DFT results

crystal, space group, method, shear elastic modulus [GPa], E-modulus [GPa]
NiPt4, No. 12, DFT-r2SCAN, 82, 222